First-principles data

With WC, we obtain for a two-dimensional structure of InTe an electron affinity of 4.17 eV.

Calculations on a (110) slab of NbNO (I41md, tetragonal) (9.7 Å film) with HSE06@PBE yield an electron affinity of 3.98 eV.

With PBE, we obtain for the (110) surface of diamond-cubic Ge (Fd-3m) (4.0 Å film, hydrogen-capped) an electron affinity of 3.19 eV.

Calculations on a sheet of 1T-HfSe2 (P-3m1) (4 layers) with LDA+SOC yield an electron affinity of 5.33 eV.